Calculated properties

1. CuZn₂GaTe₄ (space group I-4, tetragonal), point defect Hᵢ: the study of a defect (r²SCAN, against HSE06's band edges) energy of formation of the defect with the Fermi energy at the gap centre, in the growth limit that favours it 2.00 eV
2. CsPd₂Te₃ (space group R-3m, rhombohedral), point defect Hᵢ: the study of a defect (r²SCAN, against HSE06's band edges) energy of formation of the defect with the Fermi energy at the gap centre, in the growth limit that favours it 1.47 eV
3. Y₂Te₂S (space group R-3m, rhombohedral), point defect Hᵢ: the study of a defect (r²SCAN+rVV10, against HSE06's band edges) energy of formation of the defect with the Fermi energy at the gap centre, in the growth limit that favours it 1.14 eV
4. Be2SnSiAs4 (space group C2), interstitial H: the study of a defect (r²SCAN+rVV10, against HSE06's band edges) energy of formation of the defect with the Fermi energy at the gap centre, in the growth limit that favours it 1.98 eV